First-principles data

clean (10-10) facet of GaN, ordered monolayer of the sulfonic acid C10H5F17O3S (R-SO3H → RSO3* + H*, R = 1H,1H,2H,2H-perfluorodecyl, H* on a surface anion) by rev-vdW-DF2 (remark: not checked against measurements; a small difference, which magnifies errors) → energy change per molecule added on taking the packing density from 2.03 to 2.43 per nm² (negative if energy is released) -4.1 eV, energy change per molecule added on taking the packing density from 2.43 to 3.04 per nm² (negative if energy is released) -4.9 eV
clean Ta(110), ordered monolayer of the phosphonic acid C6H6F9O3P (R-PO(OH)2 → RPO3H* + ½ H2, R = 1H,1H,2H,2H-perfluorohexyl) by BEEF-vdW on rev-vdW-DF2 geometries (remark: not checked against measurements; a small difference, which magnifies errors) → energy change per molecule added on taking the packing density from 2.61 to 3.26 per nm² (negative if energy is released) -3.0 eV, energy change per molecule added on taking the packing density from 3.26 to 3.72 per nm² (negative if energy is released) -3.6 eV
bare rutile TiO2(110), ordered monolayer of the carboxylic acid C12H24O3 (R-COOH → RCOO* + H*, R = 11-hydroxyundecyl, H* on a surface anion) by r²SCAN+rVV10 on rev-vdW-DF2 geometries (remark: not checked against measurements; sensitive to the slab's thickness; a small difference, which magnifies errors; at one density or more, not every molecule is bonded to the surface; at one density or more, protons moved, so the layer isn't quite the equation's product) → energy change per molecule added on taking the packing density from 3.49 to 5.23 per nm² (negative if energy is released) -1.9 eV
clean Ni(111), ordered monolayer of the carboxylic acid C13H10O2 (R-COOH → RCOO* + ½ H2, R = biphenyl-4-yl) by optB88-vdW on rev-vdW-DF2 geometries (remark: not checked against measurements; a small difference, which magnifies errors) → energy change per molecule added on taking the packing density from 3.21 to 3.85 per nm² (negative if energy is released) -2.6 eV, energy change per molecule added on taking the packing density from 3.85 to 4.81 per nm² (negative if energy is released) -2.1 eV
bare Cu(100), ordered monolayer of the phosphonic acid C2H7O3P (R-PO(OH)2 → RPO3H* + ½ H2, R = ethyl) by r²SCAN+rVV10 on rev-vdW-DF2 geometries (remark: not checked against measurements; a small difference, which magnifies errors) → energy change per molecule added on taking the packing density from 3.94 to 4.51 per nm² (negative if energy is released) -2.8 eV
bare tetragonal SrTiO3(001), SrO-ended, ordered monolayer of the phosphonic acid C4H11O3P (R-PO(OH)2 → RPO3H* + H*, R = butyl, H* on a surface anion) by BEEF-vdW on rev-vdW-DF2 geometries (remark: not checked against measurements; a small difference, which magnifies errors; at one density or more, protons moved, so the layer isn't quite the equation's product) → energy change per molecule added on taking the packing density from 3.30 to 4.95 per nm² (negative if energy is released) -2.1 eV
clean Ir(111), ordered monolayer of the phosphonic acid C11H25O4P (R-PO(OH)2 → RPO3H* + ½ H2, R = 11-hydroxyundecyl) by r²SCAN+rVV10 on rev-vdW-DF2 geometries (remark: not checked against measurements; a thicker slab probably binds a little more strongly; a small difference, which magnifies errors) → energy change per molecule added on taking the packing density from 3.93 to 4.49 per nm² (negative if energy is released) -2.0 eV, energy change per molecule added on taking the packing density from 4.49 to 5.24 per nm² (negative if energy is released) -2.2 eV
4H-SiC(0001) slab whose top Si atoms each carry one OH, ordered monolayer of the silanetriol C12H12O3Si (O-H* + R-Si(OH)3 → O-Si(OH)2R* + H2O, R = biphenyl-4-yl) by rev-vdW-DF2 (remark: not checked against measurements; on the hexagonally stacked one of this polytype's two terraces; the silanes aren't cross-linked; a small difference, which magnifies errors) → energy change per molecule added on taking the packing density from 3.49 to 4.07 per nm² (negative if energy is released) 0.6 eV